Computed values

compound & case & functional & remark & quadrupole coupling C_Q of ¹⁷O [MHz] \\
\hline
a-InGaZnO4 at a low density of 5.24 g/cm³ & O atom (bonded to 2 In, 1 Ga and 1 Zn; 3.83 Å from the defect) at an O vacancy (charge +2; the missing O was bonded to 1 In, 1 Ga and 1 Zn; nearest metals In at 2.6 Å, Zn at 2.9 Å and Zn at 3.4 Å) & LAK on r²SCAN geometries & such values missed their lab check; a learned potential made the glass; includes a lasting rearrangement of the glass & 5.13 \\